Calculated properties

KFeNbSe3 (P21/m) was studied in r²SCAN, where its energy separation to the next valence band of the same spin equals 0.25 eV.
Ba2Zn7In (P-4m2) was studied in r²SCAN, where its colour parameter L* equals 84, its CIE a* equals -1, its color parameter b* equals 11 and its CIE 1976 a,b chroma equals 11.
RbAgBrF (P-6m2) was studied in r2SCAN+rVV10, where its energy offset between the first and second valence bands equals 1.38 eV.
Within r2SCAN+rVV10, CsNaSnI6 (P312) is found to have a Cs 5p electron count per atom (filled states) of 6.0, a Cs 5p-band center vs. VBM (occupied states) of -7.30 eV, a Sn 5s electron count per atom (filled states) of 1.3, a Sn 5s-band center vs. VBM (occupied states) of -7.15 eV, a Sn 5p electron count per atom (filled states) of 2.1 and an I 5p electron count per atom (filled states) of 5.4.
Rb2NiPd2O6 (C2/m) was studied in HSE, where its calculated band gap Eg equals 2.8 eV.
Within r²SCAN, YPt7 (Fm-3m) is found to have an absorption cross section per unit volume of a small sphere in water from 400 to 700 nm of 19 μm²/μm³ and an absorption cross section per unit volume of a small sphere in water from 700 to 1350 nm of 2.8 μm²/μm³.
LaAgW2O8 (C2/m) was studied in r²SCAN, where its energy offset between the first and second valence bands equals 0.03 eV.
Within r2SCAN+rVV10, Mg6SnBi2 (Immm) is found to have an average Bader volume of Mg of 10.2 Å^3, an average Bader volume of Sn of 63.4 Å^3 and an average Bader volume of Bi of 62.3 Å^3.
Sc2TiInC (P4/mmm) was studied in r²SCAN, where its orbital-resolved DOS at EF for Sc 3d (eV⁻¹ per Sc atom) equals 0.41, its orbital-resolved DOS at EF for Ti 3d (eV⁻¹ per Ti atom) equals 1.14, its orbital-resolved DOS at EF for In 5s (eV⁻¹ per In atom) equals 0.002, its orbital-resolved DOS at EF for In 5p (eV⁻¹ per In atom) equals 0.019 and its orbital-resolved DOS at EF for C 2p (eV⁻¹ per C atom) equals 0.042.
EuTa2N4 (Cmcm) was studied in r²SCAN, where its Eu-site μ_spin magnitude (incl. SOC) equals 6.35 Bohr magnetons.
Within HSE06 + SOC, Cu2HgSnTeS3 (Cm) is found to have a largest principal hole effective mass of 3.1 m₀, a density of states effective mass of holes of 0.72 m₀ and an effective DOS Nv (T = 300 K) of 1.5e+19 cm^-3.
Within r²SCAN, SrRhOsO6 (P312) is found to have a volume of 14 Å³/atom.
MoO3 (Pc) was studied in r2SCAN+rVV10, where its ∂Eg/∂p equals 24.3 meV/GPa, its calculated volumetric deformation potential of the energy gap equals -0.97 eV, its calculated direct band gap deformation potential ∂Eg,dir/∂ln V equals -1.78 eV and its bulk modulus equals 40.0 GPa.
Within r²SCAN, Ba2NdIrO6 (Fm-3m) is found to have a Ba 5p electron count per atom (filled states) of 5.9, a DOS-weighted average of E − EF over occupied Ba 5p states of -12.66 eV, a Nd 5d electron count per atom (filled states) of 1.4, a DOS-weighted average of E − EF over occupied Nd 5d states of -3.88 eV, an Ir 5d electron count per atom (filled states) of 6.3 and a DOS-weighted average of E − EF over occupied Ir 5d states of -4.69 eV.
BaV(PO4)2 (P-1) was studied in r2SCAN+U shifted to the HSE06 gap, where its refractive index at 46° from [001] at a wavelength of 589 nm equals 1.83, its refractive index n at 45° from [010] (λ = 589 nm) equals 1.85 and its 589 nm refractive index along an indicatrix axis inclined at 36° to a equals 2.01.
Na2Cu2S3 (C2/m) was studied in r²SCAN, where its mean Bader charge on sodium atoms equals 0.86 e, its mean Bader charge on copper atoms equals 0.54 e and its mean Bader charge on sulfur atoms equals -0.93 e.
Within r2SCAN+rVV10, Sc4SbTe3 (Cmmm) is found to have a C44 of 22.6 GPa, a C55 of 72.9 GPa and a C66 of 22.9 GPa.
Sc4Ru3Ir (I4/mmm) was studied in r²SCAN, where its C11 equals 244 GPa, its C12 equals 136 GPa, its C13 equals 98.6 GPa, its C33 equals 278 GPa, its C44 equals 54.1 GPa and its C66 equals 92.8 GPa.
Pb3GeO5 (P21) was studied in r²SCAN, where its convex hull distance ΔE_hull equals 0.0 meV per atom, its atomisation energy per atom equals 4.42 eV per atom, its crystallographic density Dx equals 8.28 g/cm³ and its formation enthalpy with spin-orbit coupling equals -1.384 eV per atom.
ScPd5Al4 (P4/mmm) was studied in r²SCAN, where its C11 equals 180 GPa, its C12 equals 138 GPa, its C13 equals 148 GPa, its C33 equals 196 GPa, its C44 equals 79.0 GPa and its C66 equals 79.5 GPa.
Sr2LaPt9 (R-3m) was studied in r²SCAN (remark: metallic, and in good metals electrons carry most of the heat), where its Pugh's ratio B/G equals 2.51, its compressional wave velocity equals 4.03 km/s, its shear-wave speed cs equals 2.06 km/s, its average elastic wave velocity vm equals 2.30 km/s, its Debye characteristic temperature equals 256 K and its lower limit of lattice thermal conductivity equals 0.63 W m-1 K-1.
Within r²SCAN, Sc6As2TeS3 (C2/m) is found to have an ε2^inter(3 eV) of 6.9 and an ε2^inter(5 eV) of 7.9.
Ca3GaP (Pnma) was studied in r2SCAN+rVV10, where its ε2^inter(3 eV) equals 6.3 and its ε2^inter(5 eV) equals 5.5.
Na2MoF6 (P42/mnm) was studied in r2SCAN+U, where its effective mass of electrons in the (001) plane equals 17 m₀.